[HSE] HfO2 containing an isolated tin atom at chemical potential Δμ(O) = −3 eV (remark: Fermi level 2 eV below the conduction edge): formation energy = 0.601 eV